Simulation summary

V_O–F complex near the a-Al2O3/a-InGaZnO4 interface, in the amorphous InGaZnO4, 6.6 Å away from interface 2
functional: DFT-r2SCAN
remark: one site in one model; a lower structure may be missing; not checked against measurements
binding energy (positive if bound) relative to interstitial F 6.3 Å into the amorphous InGaZnO4 (Fermi level at the VBM of amorphous InGaZnO4): 1.31 eV